{"formula": "Al4NAs2Sb", "sg": "#82", "xc": "vdW-DF3-opt2", "E_f [eV atom⁻¹]": -0.5}
{"formula": "anti-NiAs-type niobium mononitride", "case": "under an applied pressure of 10 GPa", "xc": "DFT-PBEsol", "remark": "without LO-TO splitting", "maximum zone-center phonon frequency (no LO-TO splitting) [1/cm]": 690}